DFT results

half-Heusler PtMgSb (F$\bar{4}$3m) | PBEsol with spin–orbit coupling | intraband plasma frequency Ω$_p$: 5.7 eV | square root of the mean-square Fermi velocity: 0.80 ×10⁶ m/s | density of states at the Fermi level for both spins: 0.40 per eV per atom | EPC constant λ: 0.36 | electron–phonon transport coupling constant λ$_{tr}$: 0.36 | λ$_{tr}$-weighted median phonon energy: 12 meV